Simulation summary

| crystal | case | functional | remark | result |
|---|---|---|---|---|
| reaction Ru(C6H6)(chd)* → Ru(cyclo[CCHCHCHCHCH])(chd)* + H* on Ru(0001) precovered with 3.8 CO per nm² | 1.59 nm² cell, chd: 1,3-cyclohexadiene | rev-vdW-DF2 | this method missed its lab check on clean surfaces' barriers | forward activation barrier from the adsorbed reactant 0.92 eV; reverse activation barrier from the separately adsorbed products 3.24 eV |
| CH2OH* → CH2* + OH* on Mo(110) | - | r²SCAN+rVV10//rev-vdW-DF2 | the same calculation in rev-vdW-DF2 missed its lab check | forward activation barrier from the adsorbed reactant 0.19 eV |